Simulation summary

Compound & Method & Minimum adsorbate–surface C–Ir distance [Å] & Maximum C–C bond distance in the adsorbate [Å] \\
\hline
cyclic adsorbate cyclo[C(CHC)CCHCHCH] on an Ir(111) slab & rev-vdW-DF2 & 1.99 & 1.52 \\